[DFT-PBEsol] Zn₂Y₂Ca [#127], (100) facet, slab thickness = 12.3 Å: surface formation energy = 1.01 J m⁻²
[DFT-PBEsol] AlAuTi [#187], (11-20) facet, slab thickness = 6.5 Å: surface formation energy = 1.83 J m⁻²
[DFT-r2SCAN] Al₅Rh₆Hf [#65], (010) facet, slab thickness = 12.6 Å: surface formation energy = 1.90 J m⁻²
[PET-MAD-S 1.6+D3(BJ) (machine-learned potential)] Hg₂Cd₃S₄Se [#119], (100) facet, slab thickness = 8.3 Å: surface formation energy = 0.46 J m⁻²
[MACE-MPA-0 (machine-learned potential)] GaCoFe [#107], (100) facet, slab thickness = 5.7 Å: surface formation energy = 1.87 J m⁻²
[PET-OMat-S (machine-learned potential)] Hg₂Cd₃STe₄ [#160], (11-20) facet, slab thickness = 6.8 Å: surface formation energy = 0.16 J m⁻²
[DFT-HSE06] AuYSrSe₃ [#11], (010) facet, slab thickness = 4.1 Å: surface formation energy = 0.49 J m⁻²
[MS-B86bl] SrKBr₃ [#63], (110) facet, slab thickness = 12.6 Å (remark: doubtful: it includes the strain energy of another functional's geometry): surface formation energy = 0.21 J m⁻²
[r2SCAN+rVV10] BiAgBaTe₃ [#11], (010) facet, slab thickness = 6.8 Å: surface formation energy = 0.60 J m⁻²
[HSEsol+SOC] Ta2IrAl3 [P63/mmc], (10-10) surface, 8.9 Å film (remark: doubtful: it includes the strain energy of another functional's geometry): surface formation energy = 2.12 J m⁻²
[DFT-HSE06] CoPtNi3 [R3m], (11-20) surface, 6.4 Å film (remark: doubtful: it includes the strain energy of another functional's geometry): surface formation energy = 1.69 J m⁻²
[DFT-r2SCAN] Pd₂Ge [#139], (100) facet, slab thickness = 13.9 Å: surface formation energy = 1.17 J m⁻²
[DFT-r2SCAN] Hg₂CdSSe₂ [#36], (100) facet, slab thickness = 19.2 Å: surface formation energy = 0.17 J m⁻²
[MACE-MPA-0 (machine-learned potential)] InNiPtHf [#216], (110) facet, slab thickness = 6.8 Å: surface formation energy = 1.17 J m⁻²
[DFT-r2SCAN] Ag₃Zr₄ [#139], (100) facet, slab thickness = 6.7 Å: surface formation energy = 1.73 J m⁻²
[DFT-r2SCAN] hcp tin, (10-11) facet, slab thickness = 10.2 Å (remark: doubtful: it includes the strain energy of another functional's geometry): surface formation energy = 0.31 J m⁻²; vs observed: Sn (I41/amd): mean surface energy 0.69 J/m²
[HSEsol] Al₄NiRh₂ [#166], (10-11) facet, slab thickness = 14.1 Å (remark: doubtful: it includes the strain energy of another functional's geometry): surface formation energy = 2.20 J m⁻²
[DFT (LDA)] Sc4NiCu2Ga [R-3m], (11-20) surface, 11.4 Å film (remark: doubtful: it includes the strain energy of another functional's geometry): surface formation energy = 1.53 J m⁻²
[r2SCAN+rVV10] MoRu4Co [P-6m2], (11-20) surface, 6.7 Å film (remark: doubtful: it includes the strain energy of another functional's geometry): surface formation energy = 3.34 J m⁻²
[LDA+U] MoVF₆ [#148], (10-10) facet, slab thickness = 4.5 Å (remark: doubtful: it includes the strain energy of another functional's geometry): surface formation energy = 0.67 J m⁻²
[DFT-HSE06] Bi₃TeSe₃ [#11], (010) facet, slab thickness = 6.1 Å (remark: doubtful: it includes the strain energy of another functional's geometry): surface formation energy = 0.27 J m⁻²
[DFT-r2SCAN] NiLaGe₂ [#62], (010) facet, slab thickness = 10.5 Å: surface formation energy = 1.12 J m⁻²
[rev-vdW-DF2] InCu3Au4Sn4 [C2/m], (100) surface, 19.9 Å film (remark: doubtful: it includes the strain energy of another functional's geometry): surface formation energy = 0.56 J m⁻²
[DFT-HSE06] ZnAuPd₂ [#225], (110) facet, slab thickness = 6.6 Å (remark: doubtful: it includes the strain energy of another functional's geometry): surface formation energy = 1.15 J m⁻²
[TM] Pd₄PtRh [#12], (001) facet, slab thickness = 12.6 Å (remark: doubtful: it includes the strain energy of another functional's geometry): surface formation energy = 2.63 J m⁻²
[DFT-r2SCAN] InZnSc [#189], (10-10) facet, slab thickness = 19.7 Å: surface formation energy = 1.20 J m⁻²
[PET-MAD-S 1.6 (machine-learned potential)] Au₃Sc [#59], (001) facet, slab thickness = 5.0 Å: surface formation energy = 0.98 J m⁻²
[DFT-r2SCAN] ZnCd₂Mg₂S₅ [#44], (100) facet, slab thickness = 4.0 Å: surface formation energy = 0.47 J m⁻²
[PET-OMAD-S (machine-learned potential)] beta-lithium aluminum hydride, (001) facet, slab thickness = 7.8 Å: surface formation energy = 0.24 J m⁻²
[MS-B86bl] GaAg₃Sr [#107], (100) facet, slab thickness = 9.4 Å (remark: doubtful: it includes the strain energy of another functional's geometry): surface formation energy = 0.70 J m⁻²
[PET-MAD-S 1.6 (machine-learned potential)] AlInAsSb [#31], (100) facet, slab thickness = 19.5 Å: surface formation energy = 0.54 J m⁻²
[MACE-MPA-0 (machine-learned potential)] BaPdInSn2 [I4mm], (100) surface, 4.8 Å film: surface formation energy = 0.53 J m⁻²